Within r2SCAN, Bi2TiO5 in Cmc21 is found to have a largest principal value of the r2SCAN BTE lattice thermal conductivity tensor at 300 K of 1.56 W/(m·K). Within r2SCAN, In2(CN2)3 in R-3c is found to have a largest principal value of the r2SCAN BTE lattice thermal conductivity tensor at 300 K of 6.59 W/(m·K).